* aqueous cleavage of the Si-O bond of Si(C$_{6}$H$_{5}$)(OH)$_{2}$-OSiH$_{3}$ (a cluster model of a low-k film or a silane's monolayer) by H$_{3}$PO$_{4}$, 3 added explicit waters, c(etchant) = 1 mol/L, along the associative path: r2SCAN-D4/SMD//B3LYP-D4 (remark: this method missed its lab check) Gibbs free energy of the reactant complex relative to the separated reactants at 25 °C 9.1 kJ/mol, G(first intermediate, adduct) − G(separated reactants) at 25 °C 46.9 kJ/mol, TS2 free energy referenced to the free reactants (H-transfer step, T = 25 °C) 57.4 kJ/mol, ΔG of the second intermediate vs. separated reactants (adduct, 25 °C) 57.6 kJ/mol, TS3 free energy vs. free reactants (Si-O bond rupture, 25 °C) 66.1 kJ/mol, Gibbs free energy of the product complex relative to the separated reactants at 25 °C 14.2 kJ/mol